1. gaseous AsO2, name: arsenic dioxide: ωB97M-V//ωB97X-D3(BJ) (remark: spin-contaminated) O(2p) character of the hole left by vertical ionisation 74 %, As(4s) character of the hole left by vertical ionisation 15 %, As(4p) character of the hole left by vertical ionisation 8 %, √⟨r²⟩ of the orbital emptied upon vertical ionization 1.5 Å
2. gaseous SnOCl2, name: dichlorooxotin: ωB97M-V//ωB97X-D3(BJ) O(2p) character of the hole left by vertical ionisation 90 %, Cl(3p) character of the hole left by vertical ionisation 5 %, √⟨r²⟩ of the orbital emptied upon vertical ionization 1.2 Å
3. gaseous Si(OH)2(OEt), name: ethoxodihydroxosilicon: ωB97M-V//ωB97X-D3(BJ) O(2p) character of the hole left by vertical ionisation 30 %, Si(3s) character of the hole left by vertical ionisation 30 %, Si(3p) character of the hole left by vertical ionisation 29 %, proportion of the orbital vacated on vertical ionisation lying outside the occupied shells of the free atoms 7 %, √⟨r²⟩ of the orbital emptied upon vertical ionization 1.6 Å
4. gaseous SnH2(OH)2, name: dihydridodihydroxotin: ωB97M-V//ωB97X-D3(BJ) O(2p) character of the hole left by vertical ionisation 91 %, H(1s) character of the hole left by vertical ionisation 7 %, √⟨r²⟩ of the orbital emptied upon vertical ionization 1.9 Å
5. gaseous Si(O)HBr, name: bromohydridooxosilicon: ωB97M-V//ωB97X-D3(BJ) O(2p) character of the hole left by vertical ionisation 82 %, Br(4p) character of the hole left by vertical ionisation 9 %, H(1s) character of the hole left by vertical ionisation 5 %, √⟨r²⟩ of the orbital emptied upon vertical ionization 1.4 Å
6. gaseous WOF4, name: tetrafluorooxotungsten: ωB97M-V//ωB97X-D3(BJ) O(2p) character of the hole left by vertical ionisation 67 %, F(2p) character of the hole left by vertical ionisation 24 %, W(5d) character of the hole left by vertical ionisation 8 %, √⟨r²⟩ of the orbital emptied upon vertical ionization 1.4 Å
7. gaseous SOCl2, name: thionyl chloride: ωB97M-V//ωB97X-D3(BJ) O(2p) character of the hole left by vertical ionisation 38 %, Cl(3p) character of the hole left by vertical ionisation 35 %, S(3p) character of the hole left by vertical ionisation 14 %, S(3s) character of the hole left by vertical ionisation 10 %, √⟨r²⟩ of the orbital emptied upon vertical ionization 1.8 Å
8. gaseous TaOCl3, name: trichlorooxotantalum: ωB97M-V//ωB97X-D3(BJ) O(2p) character of the hole left by vertical ionisation 50 %, Cl(3p) character of the hole left by vertical ionisation 45 %, √⟨r²⟩ of the orbital emptied upon vertical ionization 2.0 Å